DFT results

Q: What does DFT-HSE06 give for tetragonal Pb₆SnSe₇ (No. 139)?
A: The calculated band gap is 0.54 eV.

Q: What does DFT-PBE give for tetragonal Sr₂ZrRuO₆ (No. 87)?
A: The density of states within about 0.2 eV of the Fermi level is 0.272 states/eV per atom, the spin polarisation near the Fermi level is -98.97 % and the largest spin moment on one atom is 1.090 μB.

Q: What does DFT-PBEsol give for orthorhombic Zr₃TiO₈ (No. 25)?
A: The calculated smallest direct gap is 2.823 eV.

Q: What does PBE+D3 give for cubic Al₄P₃N (No. 215)?
A: The Poisson's ratio (Hill average) is 0.266, the Vickers hardness (empirical estimate) is 8.619 GPa, the longitudinal speed of sound in a polycrystal is 8.364 km/s, the transverse speed of sound in a polycrystal is 4.723 km/s and the elastic Debye temperature is 603.3 K.

Q: What does MACE-MPA-0 (machine-learned potential) give for AlTaTe4 (P-6m2) (remark: doubtful: it includes the strain energy of another functional's geometry)?
A: The formation energy is -0.21 eV/atom.

Q: What does DFT-PBEsol give for hexagonal LaGa₂ (No. 191) (biaxially strained by +1.5% in the (0001) plane) (remark: doubtful)?
A: The lowest optical phonon at the zone centre (negative if imaginary) is 45.96 cm⁻¹.

Q: What does DFT (LDA) give for orthorhombic NbAl₃ (No. 65)?
A: The density of states within about 0.2 eV of the Fermi level is 0.518 states/eV per atom and the mean Fermi velocity is 5.201 10⁵ m/s.

Task: estimate the rev-vdW-DF2 result for orthorhombic MoO₃ (No. 63) (+2.4% axial strain in the [001] direction).
Answer: lattice constant a 3.760 Å, lattice constant b 14.12 Å, lattice constant c 3.838 Å, density 4.693 g/cm³, mean distance to the nearest neighbour 1.809 Å and shortest distance from Mo to its first shell of neighbours 1.679 Å
In the lab, unstrained MoO3 (Pnma) shows a density of 4.7 g/cm³ (given as relative density).